Calculated properties

DFT-r2SCAN gives PdLiH (space group Pmm2) a total magnetic moment per atom of 0.00 μ_B/atom.

DFT-r2SCAN predicts that RbTaB₂O₆ (space group R3̄) has a total magnetic moment per atom of 0.00 μ_B/atom.

r2SCAN+D4 predicts that Ga₅ZnSe₆ (space group P3̄m1) has a total magnetic moment per atom of 0.00 μ_B/atom.

DFT-r2SCAN gives AuNaTe (space group Cmme) a total magnetic moment per atom of 0.00 μ_B/atom.

r2SCAN+rVV10 gives Zn₂Ca₂Br (space group P6₃/mmc) a total magnetic moment per atom of 0.00 μ_B/atom.

r2SCAN+D4 gives HgSCN (space group C2/m) a total magnetic moment per atom of 0.00 μ_B/atom.

r2SCAN+rVV10 gives Sn₂MgCaSr₂ (space group P4₂/nmc) a total magnetic moment per atom of 0.00 μ_B/atom.

r2SCAN+rVV10 predicts that Rb2HgTe2 (space group Ibam) has a total magnetic moment per atom of 0.00 μ_B/atom.

r2SCAN+rVV10 predicts that NiK₂P₂ (space group Cmcm) has a total magnetic moment per atom of 0.00 μ_B/atom.

r2SCAN+rVV10 gives Au₂S (aurous sulfide) (space group Pn3̄m) a total magnetic moment per atom of 0.00 μ_B/atom.

DFT-r2SCAN predicts that In₂CdRh₃ (space group P3̄m1) has a total magnetic moment per atom of 0.00 μ_B/atom.

DFT-r2SCAN predicts that Rb2IrAs2 (space group Amm2) has a total magnetic moment per atom of 0.00 μ_B/atom.

DFT-r2SCAN predicts that ordered K₂Hf₀.₂₅Ti₀.₇₅O₃ (space group Amm2) has a total magnetic moment per atom of 0.00 μ_B/atom.

r2SCAN+rVV10 predicts that Bi₅Hg₂Li₅ (space group P4mm) has a total magnetic moment per atom of 0.00 μ_B/atom.

DFT-HSE06 predicts that AuSbTe₂ (space group P3m1) has a total magnetic moment per atom of 0.00 μ_B/atom.

r2SCAN+rVV10 gives Nb2S2IBr (space group Imm2) a total magnetic moment per atom of 0.00 μ_B/atom.